Calculated properties

Task: estimate the HSE06 hybrid DFT result for carbon substituting for indium (C(In)) in cubic indium arsenide (#216) (charge state +1) (remark: from a small supercell, whose images affect the defect strongly).
Answer: distance between C and its 4 nearest As neighbours 2.12 Å and radial force constant kr between C and each of its 4 nearest As neighbours 4.0 eV/Å²